Computed values

At the r²SCAN+rVV10 level, ClGeS (#8) shows a DOS-weighted average of E − E<sub>VBM</sub> over occupied Cl 3p states of -2.72 eV. At the r²SCAN+rVV10 level, PoRb<sub>4</sub>S (#166) shows an average Rb Bader charge of 0.76 e, an average Po Bader charge of -1.47 e and an average S Bader charge of -1.56 e. According to r²SCAN+U shifted to the HSE06 gap, CuF<sub>8</sub>NaNi<sub>2</sub> (#65) has a RI at 589 nm (along a) of 2.75, an index of refraction for b-polarized light (589 nm) of 3.00 and a refractive index n in the crystallographic c direction at λ = 589 nm of 2.23. According to DFT-r2SCAN, C<sub>3</sub>Cl<sub>5</sub>Y<sub>6</sub> (#12) has an average QTAIM atomic volume of Y of 14.6 Å³, an average QTAIM atomic volume of C of 21.0 Å³ and an average QTAIM atomic volume of Cl of 29.2 Å³.